NH2 adsorbed on a (111) iridium surface already carrying 1.2 ethylcyclopentadienyl ligands per square nanometer (slab area 1.61 × 10⁻¹⁴ cm² per cell) was studied in optB88-vdW//rev-vdW-DF2 (remark: the same calculation in rev-vdW-DF2 missed its lab check on clean surfaces), where its formation energy relative to NH3(g) and H2(g) equals -0.27 eV.

the fluorine-on-oxygen substitutional defect in amorphous indium-gallium-zinc oxide (In:Ga:Zn molar ratio of 4:1:1) (fourfold O site in the pristine host with Ga at 1.98 Å and In at 2.11, 2.23 and 2.43 Å, EF = EC, ½F2 and ½O2 as references) was studied in HISS (remark: a learned potential made the glass; not checked against measurements; one site in one model), where its E_f (q = +1) equals -0.98 eV.

Within DD-PBE0, O_i in a-In-Zn-O (In:Zn = 5:1) (at a site where it rests at charge 0 as a peroxide ion, with O bonded to In at 2.24 Å, In at 2.26 Å, In at 2.48 Å, and O bonded to Zn at 1.99 Å, In at 2.16 Å, In at 2.47 Å, Fermi level at the conduction band minimum, against ½O2) (remark: a learned potential made the glass; not checked against measurements, and a related check on crystals missed; a single hole may be bound too weakly; one site in one model; a lower form of another sort isn't counted) is found to have an E_f (q = -1) of 0.38 eV.

Within RPBE//rev-vdW-DF2, Ti(NH)Cl4 adsorbed on N/Ti-terminated TiN(100) (remark: the same calculation in rev-vdW-DF2 missed its lab check) is found to have an E_form using solid Ti and HCl, NH3 and H2 gases as references of -6.26 eV.